Computed values

Compound; Symmetry; Method; Energy of formation [eV per atom]
B2 C1 Zr1; R-3m; LDA; -0.4